Calculated properties

[r2SCAN+rVV10] Fe7Ge (space group C2/m): magnetic moment = 2.24 μB/atom
[r2SCAN] NiZn2Al (space group Pmma): magnetic moment = 0.00 μB/atom
[r2SCAN+rVV10] trigonal Y2O2Te (space group P-3m1, No. 164): magnetic moment = 0.00 μB/atom
[r2SCAN] monoclinic Zr3Fe3Mn2Y4Sr4O24 (space group P2_1/c, No. 14) (remark: the magnetic order is undecided): magnetic moment = 0.00 μB/atom